Simulation summary

| Formula | Space group | Functional | E_form [eV per atom] |
|---|---|---|---|
| AlK5S4 | I-4 | r2SCAN | -1.38 |
| GaO4Sb | P21212 | r²SCAN+rVV10 | -1.86 |
| Pb2Se6Tl | I4/mcm | r²SCAN+rVV10 | -0.35 |
| Cs2BaH4 | I-42d | r2SCAN | -0.37 |